[rev-vdW-DF2] CH3CH(CH3)OH adsorbed on Ir(111) precovered with 1.9 hfac per nm², 1.61 nm² cell, hfac: hexafluoroacetylacetonate: minimum adsorbate–surface O–Ir distance = 2.17 angstrom, longest C–C bond in the adsorbed species = 1.52 angstrom, C–O bond length in the adsorbate = 1.49 angstrom